First-principles data

| compound | case | functional | remark | reaction energy (from the separated reactants to the product) [eV] |
|---|---|---|---|---|
| bare Nb(110) | etch step ClF3(g) → Cl (on 3 Nb) + 3 F (each on 3 Nb) (ClF3 breaking its Cl-F bond), 1.23 nm² cell | r2SCAN+rVV10 | not checked against measurements | -16.20 |